First-principles data

1. quartz (SiO₂) in P3₂21, Al–S complex (AlSi–SO), charge +2, spin 1/2, about C1 symmetry, nucleus: Al with 4 O at 1.66 to 1.92 Å and 1 Si at 2.62 Å, part of the defect, 3.57 Å from the atom with the most spin: r2SCAN on HSE06 geometries (remark: the isotropic part lacks core polarization) ²⁷Al Fermi contact coupling A_iso -1.54 MHz, ²⁷Al dipolar hyperfine coupling b (A_∥ = a_iso + 2b) 0.50 MHz
2. N dangling bond plus added F (two Si back-bonds) near the Si₃N₄/GaN polar-face interfaces, interface 1 between GaN (Ga face, (0001)) and amorphous Si₃N₄, 5.4 Å into the Si₃N₄: HSE06 (remark: one site in one model; shallow levels aren't counted; a lower structure may be missing; the passivant doesn't stay bonded at the defect; the defect moves or rebonds away from this site; a nearby site is lower; a lower state of another sort isn't counted) most stable defect charge state with the Fermi energy at the valence-band maximum of GaN 0.00 e, stable charge state for the Fermi level at the GaN conduction band minimum -2 e
3. a-InGaO (In:Ga = 2:1), Ga atom (bonded to 5 O at 1.92 to 2.13 Å), melt-quench model no. 7, without defects: HSE06 on r2SCAN geometries (remark: such values missed their lab check; a learned potential made the glass) ⁷¹Ga quadrupolar coupling constant C_Q 22.4 MHz
4. bare Al(111) slab, Cl atom (bonded to 2 Al of the surface; one of 2 alike) of the adsorbed product of the step WCl4* → WCl3* + Cl* (earlier: WCl5 dissociates at its bond to Cl), adsorbed at an areal density of 0.91/nm²: PBEsol ΔSCF on r2SCAN+rVV10 geometries (remark: not checked against measurements; the product may have lower forms) ΔBE(Cl 2p3/2) vs. Cl bonded to H in HCl(g) (adsorbate-free surface work function Φ added) -4.17 eV
5. H-terminated Ge(111) (one H per surface Ge atom), etch step (*Ge)SiI3 + HF(g) → *GeH + SiI3F(g) (HF breaking the last Si-Ge back bond), in-plane cell area of 1.25 nm²: transition-state theory on r2SCAN+rVV10 (remark: this method missed its lab check on barriers; a lower path may exist) base-10 logarithm of the reaction rate in s⁻¹ per unoccupied site, starting from the gaseous reactant at 1 Torr and 25 °C -23.1, base-10 logarithm of the reaction rate in s⁻¹ per unoccupied site, starting from the gaseous reactant at 1 Torr and 250 °C -12.0, base-10 logarithm of the reaction rate in s⁻¹ per unoccupied site, starting from the gaseous reactant at 1 Torr and 600 °C -5.9, log₁₀ of the surface reaction rate constant k (s⁻¹) from the adsorbed state at 25 °C -18.1, log₁₀ of the surface reaction rate constant k (s⁻¹) from the adsorbed state at 250 °C -5.4
6. gaseous CuH(dmap), name: (1-dimethylamino-2-propoxo)hydridocopper: binary-encounter-Bethe (BEB) theory on G0W0 levels//ωB97X-D3(BJ) (remark: not checked against measurements) total EI cross section (10 eV) 0.251 Å², total EI cross section (12 eV) 0.927 Å², total EI cross section (15 eV) 2.62 Å², total EI cross section (20 eV) 6.57 Å², total EI cross section (30 eV) 12.9 Å², total EI cross section (50 eV) 18.9 Å²
7. amorphous InGaZnO4 (cooled at 270 K/ps), O atom (neighbours Zn at 1.94 Å (which has 4 O), Zn at 2.05 Å (4 O), In at 2.07 Å (5 O), Zn at 2.13 Å (4 O); 1.94 Å from the defect) at an O vacancy (charge +2; the missing O was bonded to 1 In, 1 Ga and 1 Zn; nearest metals Zn at 1.9 Å, In at 2.2 Å, Zn at 2.5 Å, Ga at 3.1 Å and Zn at 3.4 Å): r2SCAN (remark: not checked against measurements; a learned potential made the glass; includes a lasting rearrangement of the glass; without the cell's charged background, about 0.2 eV higher per unit of positive charge; with the core hole its sign may differ) O 1s BE shift (initial state only) vs. mean O BE of the defect-free film 0.35 eV, initial-state oxygen 1s core-electron binding energy minus that of the same atom without the defect 0.95 eV
8. interstitial H near the interface of amorphous Al2O3 on β-Ga2O3(-201), 4.2 Å into the amorphous Al2O3 from interface 2, bonded to 1 O at charge +1, bonded to 2 Al at charge -1: r2SCAN (remark: one site in one model; shallow levels aren't counted) stable charge across the gap of β-Ga2O3 1 e
9. 4H-SiC, Sc–H complex (Sc(Si)–Hᵢ), ground-state structure at each charge state q: HSE06 (remark: not checked against measurements) formation energy change ΔE_form of the defect in charge state 0 for a -1.5% hydrostatic change in cell volume 239 meV, formation energy change ΔE_form of the defect in charge state 0 for a +1.5% hydrostatic change in cell volume -234 meV, strain-induced shift in formation energy under -2% in-plane biaxial strain on (001), charge state q = 0 647 meV, strain-induced shift in formation energy under +2% in-plane biaxial strain on (001), charge state q = 0 -660 meV, change in defect formation energy at -1% strain under uniaxial stress along [100] for charge state 0, most favorable orientation 121 meV, change in defect formation energy at +1% strain under uniaxial stress along [100] for charge state 0, most favorable orientation -145 meV
10. bare WC(0001), ending in W, ordered monolayer of the phosphonic acid C18H39O3P (R-PO(OH)2 → RPO3H* + ½ H2, R = octadecyl), grafting density 3.9 molecules/nm², 2 per simulation cell: optB88-vdW on rev-vdW-DF2 geometries (remark: not checked against measurements; noisy by about 0.05 eV) work function of the bare surface 5.10 eV
11. α-Al₂O₃, Co dopant on an Al site (CoAl), charge -1, spin 3/2, about C3 symmetry, nucleus: Al with 6 O at 1.86 to 1.98 Å, 3.44 Å from the atom with the most spin, mean of 3 alike: r2SCAN on HSE06 geometries (remark: the isotropic part lacks core polarization) ²⁷Al Fermi contact coupling A_iso 0.83 MHz, ²⁷Al dipolar hyperfine coupling b (A_∥ = a_iso + 2b) 0.53 MHz
12. MoOF₄ + H₂O₂ → MoO(OOH)F₃ + HF (gas-phase protonolysis): ωB97M-V//ωB97X-D3(BJ) (remark: this method missed its lab check on transition metals' reaction enthalpies) heat of reaction ΔH at 298 K 7.8 kJ/mol, ΔG of reaction at 100 °C and 1 bar 12.8 kJ/mol, ΔG of reaction at 200 °C and 1 bar 13.8 kJ/mol, ΔG of reaction at 300 °C and 1 bar 14.7 kJ/mol, ΔG of reaction at 400 °C and 1 bar 15.5 kJ/mol
13. B1 MgO, Li–Na complex (LiMg–NaMg), charge 0, spin 1, about C2v symmetry, nucleus: Mg with 6 O at 2.02 to 2.14 Å, 2.14 Å from the atom with the most spin, mean of 2 alike: r2SCAN on HSE06 geometries (remark: HSE06, which gave the structure, may spread the hole too far; the isotropic part lacks core polarization) ²⁵Mg isotropic hyperfine coupling constant 2.01 MHz, axial component b of the ²⁵Mg hyperfine tensor (A_∥ = A_iso + 2b) -0.27 MHz
14. HfZrO4 in Pc, Si on Hf's site next to W on Hf's site, polar orthorhombic phase, Hf and Zr in alternate (001) planes, charge -1, spin 3/2, about C1 symmetry, nucleus: Zr with 7 O at 2.05 to 2.28 Å, 3.42 Å from the atom with the most spin: PBEsol on HSE06 geometries (remark: not checked against measurements) quadrupole interaction constant eQV_zz/h for zirconium-91 14.1 MHz
15. first transition state in the aqueous cleavage of the Ge-Ge bond of Ge(OH)2F-GeH3 (a cluster model of germanium) by HF, 3 further explicit waters, etchant at 1 mol/L, associative path; at this point: Ge-F forms and 2 H transfers: B3LYP-D4/C-PCM Ge–Ge_LG distance (LG: leaving group) 2.429 angstrom, magnitude of the unstable-mode frequency 120 cm⁻¹, Ge-F distance (forming bond) 2.212 angstrom, entering group–reaction centre–leaving group angle 83 °
16. Si(110), with one H on each top Si atom, etch step (*Si)(*SiH)2Si(OCH3) + HCl(g) → (*Si)(*SiH)SiCl(OCH3) + *SiH2 (HCl breaking the Si-Si chain bond), 1.25 nm² cell: r2SCAN+rVV10 Si-Cl distance at the transition state (a bond that the reaction forms) 2.77 Å, Si-H distance at the transition state (a bond that the reaction forms) 1.65 Å, chlorine–hydrogen separation in the transition state for the bond that breaks 1.93 angstrom, TS bond distance of the Si–Si bond cleaved in the reaction 2.79 angstrom, ν_imag(TS) (lower bound) 375 cm⁻¹